Simulation summary

Compound & Case & Functional & Remark & Minimum Pd-Pd interatomic distance in the cluster [angstrom] & Nearest-neighbor distance to a surface O atom [angstrom] & net atomic charge summed over the cluster, Bader method [e] & Cluster net spin magnetic moment from Hirshfeld analysis [Bohr magnetons] & Adhesion energy relative to the free cluster frozen in its supported geometry (positive = bound) [eV] \\
\hline
a 5-atom Pd cluster on bare RuO2(110) & lowest heaped or upright form & GGA-PBEsol & the slab's magnetism may be an artefact & 2.56 & 2.02 & 0.94 & 0.0 & 6.89 \\
Pd_3 on TiN(111):O, with O in all sites of the next N layer & most stable flat-lying geometry & r2SCAN+rVV10 & an idealized termination & 2.60 & 2.07 & 0.76 & 0.8 & 2.44 \\